Computed values

Formula, Functional, Remark, Result
"a-Ge–Sb–Te (22 at.% Ge, 39 at.% Sb and 39 at.% Te)", r²SCAN with HSE06's shift, "a learned potential made the glass; this method failed a lab check: Tauc gap, between like materials", calculated band gap energy by the Tauc method 0.396 eV
a-AlHfLaOx (Al:Hf:La = 66:25:9), r²SCAN+U with HSE06's shift, a learned potential made the glass, calculated band gap energy by the Tauc method 5.860 eV; refractive index at 633 nm 1.831